Simulation summary

[PBEsol] CaCu (space group Pm-3m), on the lattice of CaZn: elastic constant C44 = 17.73 GPa, Poisson's ratio (Hill average) = 0.243, longitudinal speed of sound in a polycrystal = 3.757 km/s, transverse speed of sound in a polycrystal = 2.188 km/s, elastic Debye temperature = 251.9 K
[PET-MAD-S 1.6 (machine-learned potential)] Ga5AlN2As4 (space group P3m1, #156): elastic constant C44 = 43.55 GPa, Poisson's ratio (Hill average) = 0.288, Vickers hardness (empirical estimate) = 6.357 GPa, longitudinal speed of sound in a polycrystal = 5.212 km/s, transverse speed of sound in a polycrystal = 2.845 km/s, elastic Debye temperature = 355.8 K
[PET-OMat-S (machine-learned potential)] Cs3WO8 (space group I-42m, #121): elastic constant C44 = 7.92 GPa, Poisson's ratio (Hill average) = 0.303, longitudinal speed of sound in a polycrystal = 2.752 km/s, transverse speed of sound in a polycrystal = 1.462 km/s, elastic Debye temperature = 179.4 K
[SevenNet-0 (machine-learned potential)] CaLaCo4As4 (space group P4/mmm, #123): elastic constant C44 = 19.77 GPa, Poisson's ratio (Hill average) = 0.404, longitudinal speed of sound in a polycrystal = 4.204 km/s, transverse speed of sound in a polycrystal = 1.684 km/s, elastic Debye temperature = 220.8 K
[MACE-MPA-0 (machine-learned potential)] Cs3NbO8 (space group I-42m): elastic constant C44 = 11.39 GPa, Poisson's ratio (Hill average) = 0.326, longitudinal speed of sound in a polycrystal = 3.340 km/s, transverse speed of sound in a polycrystal = 1.699 km/s, elastic Debye temperature = 208.8 K
[EAM (force field)] PtCuAl6 (space group P4/mmm, #123): elastic constant C44 = 53.52 GPa, Poisson's ratio (Hill average) = 0.305
[MACE-MPA-0 (machine-learned potential)] Co4Ga3Ge (space group R-3m, #166): elastic constant C44 = 56.16 GPa, Poisson's ratio (Hill average) = 0.341, longitudinal speed of sound in a polycrystal = 5.436 km/s, transverse speed of sound in a polycrystal = 2.671 km/s, elastic Debye temperature = 390.8 K
[LDA] PbS2 (space group P4_2/nmc, #137) (remark: doubtful: it relaxed to a cell whose proportions differ from the given one's by over 8%): elastic constant C44 = 15.89 GPa, Poisson's ratio (Hill average) = 0.361
[MACE-MPA-0+D3(BJ) (machine-learned potential)] HfSn2S4Se2 (space group P-3m1, #164): elastic constant C44 = 8.79 GPa, Poisson's ratio (Hill average) = 0.260
[rigid-ion Morse (force field)] SrAl2SnO6 (space group P4/mmm, #123): elastic constant C44 = 109.4 GPa, Poisson's ratio (Hill average) = 0.335
[PET-OMAD-S (machine-learned potential)] AgAuZnGeTe4 (space group I-4, #82): elastic constant C44 = 21.25 GPa, Poisson's ratio (Hill average) = 0.365, longitudinal speed of sound in a polycrystal = 3.243 km/s, transverse speed of sound in a polycrystal = 1.493 km/s, elastic Debye temperature = 161.6 K
[SevenNet-l3i5 (machine-learned potential)] CoNi5In2 (space group I4/mmm, #139): elastic constant C44 = 74.71 GPa, Poisson's ratio (Hill average) = 0.344, longitudinal speed of sound in a polycrystal = 4.978 km/s, transverse speed of sound in a polycrystal = 2.428 km/s, elastic Debye temperature = 344.8 K
[PBEsol] GaAl5As4Sb2 (space group P3m1, #156): elastic constant C44 = 27.07 GPa, Poisson's ratio (Hill average) = 0.279, Vickers hardness (empirical estimate) = 4.971 GPa, longitudinal speed of sound in a polycrystal = 5.085 km/s, transverse speed of sound in a polycrystal = 2.817 km/s, elastic Debye temperature = 319.8 K
[MACE-MPA-0 (machine-learned potential)] NbRuIr2 (space group P4/mmm, #123): elastic constant C44 = 207.7 GPa, Poisson's ratio (Hill average) = 0.271, longitudinal speed of sound in a polycrystal = 6.073 km/s, transverse speed of sound in a polycrystal = 3.404 km/s, elastic Debye temperature = 455.7 K
[MACE-MPA-0 (machine-learned potential)] MgCdZnSe3 (space group P63mc): elastic constant C44 = 14.77 GPa, Poisson's ratio (Hill average) = 0.330, longitudinal speed of sound in a polycrystal = 3.921 km/s, transverse speed of sound in a polycrystal = 1.977 km/s, elastic Debye temperature = 219.8 K
[SevenNet-0 (machine-learned potential)] Cs3NiO2 (space group P42/mnm): elastic constant C44 = 9.12 GPa, Poisson's ratio (Hill average) = 0.267, longitudinal speed of sound in a polycrystal = 2.588 km/s, transverse speed of sound in a polycrystal = 1.459 km/s, elastic Debye temperature = 156.1 K
[PET-OMat-S (machine-learned potential)] CeRu2As2 (space group I4/mmm): elastic constant C44 = 46.86 GPa, Poisson's ratio (Hill average) = 0.281, longitudinal speed of sound in a polycrystal = 4.455 km/s, transverse speed of sound in a polycrystal = 2.457 km/s, elastic Debye temperature = 309.2 K
[MACE-MPA-0 (machine-learned potential)] In5N3As2 (space group R3m, #160): elastic constant C44 = 20.22 GPa, Poisson's ratio (Hill average) = 0.346, Vickers hardness (empirical estimate) = 3.870 GPa, longitudinal speed of sound in a polycrystal = 4.236 km/s, transverse speed of sound in a polycrystal = 2.054 km/s, elastic Debye temperature = 249.3 K
[MACE-MPA-0 (machine-learned potential)] Zr4Si2CN (space group P-3m1, #164), keeping the Ti4Si2CN lattice: elastic constant C44 = 209.3 GPa, Poisson's ratio (Hill average) = 0.380, longitudinal speed of sound in a polycrystal = 8.637 km/s, transverse speed of sound in a polycrystal = 3.804 km/s, elastic Debye temperature = 548.5 K
[PET-OMat-S (machine-learned potential)] MgCd4SSe4 (space group R3m, #160): elastic constant C44 = 13.44 GPa, Poisson's ratio (Hill average) = 0.348, longitudinal speed of sound in a polycrystal = 3.723 km/s, transverse speed of sound in a polycrystal = 1.798 km/s, elastic Debye temperature = 196.9 K
[CHGNet 0.3.0 (machine-learned potential)] Y2C (space group R-3m, #166): elastic constant C44 = 2.44 GPa, Poisson's ratio (Hill average) = 0.380, longitudinal speed of sound in a polycrystal = 3.458 km/s, transverse speed of sound in a polycrystal = 1.519 km/s, elastic Debye temperature = 177.8 K
[MACE-MPA-0 (machine-learned potential)] Ti4InAs3 (space group P6_3/mmc, #194): elastic constant C44 = 86.25 GPa, Poisson's ratio (Hill average) = 0.273, longitudinal speed of sound in a polycrystal = 5.243 km/s, transverse speed of sound in a polycrystal = 2.930 km/s, elastic Debye temperature = 370.1 K
[MACE-MPA-0 (machine-learned potential)] In5Ga2As7 (space group R3m): elastic constant C44 = 19.53 GPa, Poisson's ratio (Hill average) = 0.317, Vickers hardness (empirical estimate) = 3.312 GPa, longitudinal speed of sound in a polycrystal = 3.958 km/s, transverse speed of sound in a polycrystal = 2.049 km/s, elastic Debye temperature = 224.6 K
[MACE-MPA-0 (machine-learned potential)] AgCa2GaTe4 (space group I-42m, #121): elastic constant C44 = 5.73 GPa, Poisson's ratio (Hill average) = 0.409, longitudinal speed of sound in a polycrystal = 3.034 km/s, transverse speed of sound in a polycrystal = 1.191 km/s, elastic Debye temperature = 118.9 K
[SevenNet-0 (machine-learned potential)] Cr4Al23 (space group P6_3/mmc, #194): elastic constant C44 = 17.02 GPa, Poisson's ratio (Hill average) = 0.392, longitudinal speed of sound in a polycrystal = 6.012 km/s, transverse speed of sound in a polycrystal = 2.534 km/s, elastic Debye temperature = 340.9 K
[PET-OMat-S (machine-learned potential)] Y2Hf3NbRh6 (space group I4mm, #107): elastic constant C44 = 35.10 GPa, Poisson's ratio (Hill average) = 0.390, longitudinal speed of sound in a polycrystal = 3.987 km/s, transverse speed of sound in a polycrystal = 1.692 km/s, elastic Debye temperature = 215.7 K
[PET-OMat-S (machine-learned potential)] LaCoNb2O7Br (space group P4/mmm, #123): elastic constant C44 = 25.27 GPa, Poisson's ratio (Hill average) = 0.342, longitudinal speed of sound in a polycrystal = 6.151 km/s, transverse speed of sound in a polycrystal = 3.018 km/s, elastic Debye temperature = 404.8 K
[MACE-MPA-0 (machine-learned potential)] K2InBiBr6 (space group R3, #146): elastic constant C44 = 6.44 GPa, Poisson's ratio (Hill average) = 0.355, longitudinal speed of sound in a polycrystal = 2.490 km/s, transverse speed of sound in a polycrystal = 1.180 km/s, elastic Debye temperature = 114.6 K
[SevenNet-l3i5 (machine-learned potential)] NaLi2CrF6 (space group R-3): elastic constant C44 = 22.93 GPa, Poisson's ratio (Hill average) = 0.288, longitudinal speed of sound in a polycrystal = 5.495 km/s, transverse speed of sound in a polycrystal = 3.000 km/s, elastic Debye temperature = 438.5 K
[PET-OMat-S (machine-learned potential)] CuCo3Au3In3 (space group P3m1, #156): elastic constant C44 = 27.74 GPa, Poisson's ratio (Hill average) = 0.413, longitudinal speed of sound in a polycrystal = 3.324 km/s, transverse speed of sound in a polycrystal = 1.279 km/s, elastic Debye temperature = 166.5 K
[PET-OMat-S (machine-learned potential)] TaRhNi2 (space group P4/mmm, #123): elastic constant C44 = 130.2 GPa, Poisson's ratio (Hill average) = 0.306, longitudinal speed of sound in a polycrystal = 5.319 km/s, transverse speed of sound in a polycrystal = 2.809 km/s, elastic Debye temperature = 395.6 K
[MACE-MPA-0 (machine-learned potential)] Cu2CoGaSe4 (space group I-42m): elastic constant C44 = 28.97 GPa, Poisson's ratio (Hill average) = 0.352, longitudinal speed of sound in a polycrystal = 3.969 km/s, transverse speed of sound in a polycrystal = 1.894 km/s, elastic Debye temperature = 227.6 K